DFT results

MgGa2SiN4 (100) surface (#121), d_slab = 9.1 Å by HSE06 -> CBM depth below vacuum 5.6 eV